Simulation summary

Mg₂CuGaSe₄ [I4̄2m], Cl at the Se position (Cl_Se), 1/20 substitution; vdW-DF-cx; calculated largest gap near EF: 0.704 eV; calculated E_gap (HOMO-LUMO): 0.000 eV